compound	case	theory	remark	result
the reaction SiH3Cl* → SiH3* + Cl* on Si-terminated TaSi2(10-12) precovered with 7.9 Br per nm²	1.53 nm² cell	RPBE//rev-vdW-DF2	the layer has a lower arrangement that the search missed; the surface itself rearranges; the layer rearranges into a higher form than its reference, and a lower one may exist; may include a further rebuilding of the surface	transition-state energy relative to the gas-phase reactant 2.92 eV
transition state of the gas-phase ligand exchange Ni(EtCp)2 + Al(CH3)3 → Ni(EtCp)(CH3) + Al(EtCp)(CH3)2	triplet pathway, step 1 of 2	ωB97X-D3(BJ)	-	d(Ni–C) for the bond broken by the reaction 2.12 Å; MBO of the Ni–C bond that breaks in the reaction 1.35; d(Al–C) for the bond broken by the reaction 1.99 Å; MBO of the Al–C bond that breaks in the reaction 1.01; Ni-C bond distance (bond that forms during the reaction) 2.95 Å; Mayer bond order (MBO) of the Ni–C bond created during the reaction 0.08